First-principles data

α-cristobalite SiO2(101) with 4.9 single silanols per nm², intact adsorbed Sc(MeCp)3, coverage 0.61 per nm² | r2SCAN on r2SCAN+rVV10 geometries (remark: partly dissociated, with a bond stretched by over 18%) | vacuum level with the adsorbate relative to that of the adsorbate-free surface -0.12 eV
clean (001) face of HfO2 in the monoclinic phase, intact adsorbed trisilylamine, coverage 0.95 per nm² | r2SCAN on r2SCAN+rVV10 geometries (remark: the surface is metastable, as it has a lower form; at best metastable, as a reacted form is lower; a bond of the surface opens) | vacuum level with the adsorbate relative to that of the adsorbate-free surface -0.23 eV